Formula & Space group & System & Method & Remark & Result \\
\hline
phosphosilicate glass with one P to eight Si (modelled as Si32P4O74) & - & reaction P-O + H2O → P-OH + H-O of one molecule with one P-O bond, at one 1.59 Å bond picked as typical, with the attacked P bonded to 4 O, and the leaving O to 2 P at an angle of 133° to the bond & rev-vdW-DF2 on r²SCAN+rVV10 geometries & the same calculation in r2SCAN+rVV10 missed its lab check on reaction energies; the glass is a bond-switching model & energy change on reaction, starting from the free gas and the gas-free glass (negative when favoured) -0.03 eV \\
AlN(0001), with three F for every four top Al atoms & - & etch step *AlF + *N + HF(g) + H2O(g) → *AlF-F + *N-H + H2O(g) (HF splitting its H-F bond over AlF and N, with H2O as the proton's relay), at a site with one N that starts bonded to Al at 1.91, Al at 1.93, Al at 1.94 and Al at 1.95 Å, 1.00 nm² cell & RPBE//r²SCAN+rVV10 & not checked against measurements; other bonds change too; the polar slab has an unscreened field; the product isn't quite the equation's & E$_{rxn}$ (non-interacting products minus non-interacting reactants) 0.35 eV; E(adsorbed products) − E(separated reactants) -1.60 eV \\
bare RuAl(110) & - & C atom (bonded to H, C and N, and to Ru of the surface) of intact adsorbed pyridine, coverage 1.00 per nm² & r²SCAN+rVV10 & - & internuclear distance of the carbon-hydrogen bond 1.09 Å; r(C-C) 1.43 Å; internuclear distance of the carbon-nitrogen bond 1.44 Å; r(C_ads–Ru_surf) 2.28 Å; perpendicular height above the outermost heavy atom of the adsorbate-free substrate 1.9 Å \\
gas-phase dissociation Rh(Me-amd)(CO)2 → Rh(Me-amd)(CO) + CO & - & Me-amd: N,N'-dimethylacetamidinato & PBE0-D3(BJ)//ωB97X-D3(BJ) & not checked against measurements & D_0 2.30 eV \\
InGaZnO4 & P2/m & Al on Zn's site next to a vacancy of Zn, Ga and Zn ordered in rows, charge -1 & r²SCAN & - & Bader charge of one O atom 3.4 Å from the defect center -1.22 e; average partial charge from Bader analysis of 2 zinc atoms 3.6 Å away from the defect center 1.33 e; average partial charge from Bader analysis of 2 oxygen atoms 4.3 Å away from the defect center -1.31 e; average partial charge from Bader analysis of 2 gallium atoms 4.3 Å away from the defect center 1.92 e \\
wurtzite AlN with 25% Ca and 25% Si on the cation sublattice & - & zero stress, single Al$_{24}$Ca$_{12}$Si$_{12}$N$_{48}$ SQS, lowest-energy unconstrained switching path found, 48 f.u. reversed & r²SCAN+rVV10 & not checked against measurements; the path passes a structure below both polar states & ferroelectric switching barrier 27.0 meV per formula unit \\
carbon (C) & Fd$\bar{3}$m & zinc interstitial, 1 × 10²⁰ cm⁻³ defects in the -1 charge state, 1 unpaired electron each, excluding scattering by free carriers & HSE06 (partly with r²SCAN force constants) + T-matrix and Boltzmann transport & the same calculation in r2SCAN missed its lab check on dopants that give free carriers; leaves out scattering by the defect's spin or reorientation; from a small supercell, whose images affect the defect strongly & LTC at room temperature with the defect modelled as massless and altering only the interatomic force constants 790 W/mK \\
reaction Mo(N(CH3)2)4(g) → Mo(s) + 2 HN(CH3)2(g) + 2 CH3NCH2(g) & - & - & optB88-vdW//rev-vdW-DF2 & this method missed its lab check, putting depositions too far uphill & reaction energy without zero-point or thermal corrections 1.02 eV; ΔG at 200 °C with each gas at 1 bar -1.37 eV; ΔG at 300 °C with each gas at 1 bar -1.84 eV; ΔG at 400 °C with each gas at 1 bar -2.30 eV \\
gas-phase dissociative electron attachment e⁻ + MoCl4(NCMe) → MoCl3(NCMe) + Cl⁻ & - & NCMe: acetonitrile & PBE0-D3(BJ)//ωB97X-D3(BJ) & not checked against measurements & thermodynamic threshold (T = 0 K) -0.09 eV \\
interstitial H in amorphous In-Ga-Zn-O with an In:Ga:Zn atomic ratio of 2:1:2 & - & sample mean & HSE06 + transition-state theory with r²SCAN prefactors & a learned potential made the glass; the activation energy is too high, to judge by measurements & log₁₀ D$_{q}$ (cm² s⁻¹), q = +1, at 100 °C -18.4; log₁₀ D$_{q}$ (cm² s⁻¹), q = +1, at 200 °C -14.8; log₁₀ D$_{q}$ (cm² s⁻¹), q = +1, at 300 °C -12.5; log₁₀ D$_{q}$ (cm² s⁻¹), q = +1, at 400 °C -10.8 \\
dissociative electron ionisation of an isolated CHFBrI molecule giving neutral CHFBr, I⁺ and 2 outgoing electrons & - & - & PBE0-D3(BJ)//ωB97X-D3(BJ) & - & thermodynamic threshold (T = 0 K) 12.41 eV \\
asymmetric 35° grain boundary (4 -7 7)/(-8 -3 3) in D022 Al3Ti & - & - & RPBE & not checked against measurements & grain-boundary energy γ$_{GB}$ 1.3 J/m2 \\
pristine iridium (111) substrate & - & Zn atom (bonded to 3 Ir of the surface) of the adsorbed product of the step ZnEt* → Zn* + Et* (earlier: ZnEt2 dissociates at its bond to Et), surface coverage 0.98 nm⁻² & RPBE ΔSCF on r²SCAN+rVV10 geometries & its lab check passed, but had no case like this; its calibration, in a metal, may not carry over; the product may have lower forms & Zn 2p3/2 binding energy (referenced to the Fermi level, calibrated to one measured line) 1021.11 eV \\
6.9 F/nm² at the interface of two hcp Ru(10$\bar{1}$0) crystals & - & stack given from the bottom upwards, close-packed rows aligned & r²SCAN & an idealized interface; a lower structure may exist & electrons lost per unit area by the F (Bader analysis, negative if gained) -4.7 e/nm² \\
zinc-blende BP & F-43m & interstitial H, charge -1, no free-carrier scattering, 1e20 defects/cm³ & r²SCAN + T-matrix and Boltzmann transport & this method missed its lab check on dopants that give free carriers & average phonon-defect scattering rate at 1.5 THz due to force-constant changes only 0.0095 ns⁻¹; average phonon-defect scattering rate at 2 THz due to force-constant changes only 0.032 ns⁻¹; average phonon-defect scattering rate at 3 THz due to force-constant changes only 0.20 ns⁻¹; average phonon-defect scattering rate at 4 THz due to force-constant changes only 1.1 ns⁻¹; average phonon-defect scattering rate at 6 THz due to force-constant changes only 100 ns⁻¹; average phonon-defect scattering rate at 8 THz due to force-constant changes only 96 ns⁻¹ \\
the gas-phase dissociation GeHF → GeF + H & - & - & CCSD(T)//ωB97X-D3(BJ) & not checked against measurements & D_0 2.84 eV \\
a-InGaZnO (In:Ga:Zn = 5:1:3) & - & Zn atom (bonded to 5 O; 2.80 Å from the defect) at interstitial H (charge +1; as a hydroxyl; nearest metals In at 2.5 Å, In at 2.7 Å, Zn at 2.8 Å, In at 2.9 Å and In at 3.0 Å) & r²SCAN & such values missed their lab check; a learned potential made the glass; the sign means little, as η is near 1 & ⁶⁷Zn NQCC (C_Q) -24.8 MHz; η (EFG) 0.94 \\
[Sn(OH)$_{5}$(H$_{2}$O)]- in aqueous media & - & octahedrally coordinated, singlet spin state & ωB97M-V/SMD//B3LYP-D4 with no outer waters & - & IAO partial charge of Sn 1.93 e; mean IAO partial charge on the OH ligands -0.61 e; net charge of the inner-sphere water molecule in the intrinsic atomic orbital basis 0.14 e; highest IAO charge on any H atom 0.430 e \\
Si(SiH$_{3}$)$_{3}$-H + NH$_{3}$ (Si-H cleavage in water, Si cluster model) & - & reactants plus 3 explicit H2O, etchant conc. 1 M, direct non-adduct route & r²SCAN-D4/SMD//B3LYP-D4 & this method missed its lab check; in ωB97M-V/SMD it lies below a neighboring minimum, so is no barrier from that side & free energy of the hydrogen-transfer transition state TS2 with respect to the isolated reactants at 25 °C 142.1 kJ/mol \\
gaseous Mo(NMe2) & - & name: (dimethylamido)molybdenum & PBE0-D3(BJ)//ωB97X-D3(BJ) & - & E$_{el}$(quartet) − E$_{el}$(sextet) 0.78 eV \\
clean (001) surface of C54-type TiSi$_{2}$ & - & MoO2Cl2 adsorbed on a full inhibitor layer of trimethoxy(propyl)silane (bound by Si(nPr)(OMe)3 → SiC5H13O2* + CH3O*; 1.3 per nm²), lateral cell area 1.57 nm², under 10 Pa of gas & transition-state theory on r²SCAN+rVV10 & not checked against measurements; the slab has a lower form; with estimated vibrations & log10 θ$_{eq}$ of the intact molecule at 400 °C, neglecting reactions 0.0 \\
the gas-phase dissociative electron attachment e⁻ + BEt2Cl → BEt2⁻ + Cl & - & - & ωB97M-V//ωB97X-D3(BJ) & not checked against measurements & thermodynamic threshold (T = 0 K) 5.17 eV \\
third intermediate in the aqueous cleavage of the Si-O bond of SiF3-OSi(NH2)3 (a cluster model of silicon oxynitride) by acid hydrolysis with H3O⁺ & - & 3 further explicit waters, etchant at 1 mol/L, associative path; at this point: adduct & B3LYP-D4/C-PCM & - & interatomic distance r(Si-O) for the bond to the departing group 1.960 Å \\
adlayer of iPr-dad on Ni(111) & - & 1.32 nm² cell, iPr-dad: 1,4-diisopropyl-1,4-diazabutadiene & RPBE//rev-vdW-DF2 & not checked against measurements; a forced packing, past saturation & coverage-averaged adsorption energy at 3.0/nm², per adsorbate, negative when stable 2.14 eV \\
Si(NCO) + H⁻ channel of DEA to gaseous SiH(NCO) & - & - & B2GP-PLYP-D3(BJ)//ωB97X-D3(BJ) & not checked against measurements & thermodynamic threshold (T = 0 K) 2.51 eV \\
non-crystalline HfO$_{2}$ with 6.7 surface OH groups per square nanometer & - & reaction O-H* + HfCp(NMe2)3 → O-Hf(C5H5)(NMe2)2* + HNMe2 (HfCp(NMe2)3 = (cyclopentadienyl)tris(dimethylamido)hafnium) at a full inhibitor layer of acetylacetone (enol) (bound by Hacac + OH* → C5H7O2* + H2O; 3.3 per nm²), surface cell area 1.19 nm² & r²SCAN+rVV10 & a surface atom is drawn up, over an unknown barrier; an unconfirmed saddle; one patch of a glass that a learned potential made & interatomic distance between the reacting hydrogen and nitrogen atoms at the transition state 1.85 Å; interatomic distance between the reacting hafnium and oxygen atoms at the transition state 2.75 Å; interatomic distance between the reacting oxygen and hydrogen atoms at the transition state 0.98 Å; interatomic distance between the reacting hafnium and nitrogen atoms at the transition state 2.15 Å \\
alpha-trisilicon tetranitride & - & aluminum interstitial & HSE06 & a lower state may be missing; the guest may have taken a host atom's site; a charge may not be stable; the host's gap may be too narrow; this method missed its lab check & transition level ε(-1/-2) measured from the VBM 4.77 eV; transition level ε(-1/-2) measured down from the CBM 1.36 eV \\
TiN(100) (clean surface) & - & Hf atom (bonded to 4 Cl, and to N of the surface) of intact adsorbed HfCl4, surface coverage 0.86 nm⁻² & r²SCAN on r²SCAN+rVV10 geometries & - & ground-state q$_{Bader}$(Hf) 2.15 e; atoms-in-molecules (AIM) charge on Hf with the core vacancy present and its charge counted 1.87 e; ΔN$_{Bader}$ of the adsorbate (core-hole state minus ground state, overestimates charge transfer) 1.15 \\
amorphous In-Ga mixed oxide with a molar In-to-Ga ratio of 1:2 & - & O atom (bonded to 2 In and 2 Ga; 2.70 Å from the defect) at interstitial H (charge +1; as a hydroxyl; nearest metals Ga at 2.4 Å, In at 2.5 Å, Ga at 2.6 Å, In at 2.7 Å and Ga at 2.8 Å) & HSE06 on r²SCAN geometries & such values missed their lab check; a learned potential made the glass & oxygen-17 quadrupolar coupling C_Q -2.73 MHz \\
Si & Fd-3m & As on Si's site at the 30° Shockley partial, Burgers vector 1/6⟨112⟩, line along ⟨110⟩, glide plane (111), core structure: glide set, with its core atoms paired along the line, one defect per 15.4 Å of line & r²SCAN & this method missed its lab check & E$_{b}$ to the dislocation (E$_{b}$ > 0 attractive), E$_{F}$ − E$_{VBM}$ = 0.14 eV 0.11 eV; E$_{b}$ to the dislocation (E$_{b}$ > 0 attractive), E$_{F}$ − E$_{VBM}$ = 0.73 eV 0.11 eV \\
gas-phase reaction ZnCl(NH2) → Zn(NH2) + Cl & - & - & a collision-limit estimate on CCSD(T)//PBE0-D3(BJ) & not checked against measurements & log10 of an upper bound on the high-pressure rate constant in s⁻¹ at 200 °C -33.2; log10 of an upper bound on the high-pressure rate constant in s⁻¹ at 300 °C -24.5; log10 of an upper bound on the high-pressure rate constant in s⁻¹ at 400 °C -18.4 \\
gaseous Ir(CH3)(CO)3 & - & - & ωB97X-D3(BJ) & - & molecular dipole moment 0.14 D \\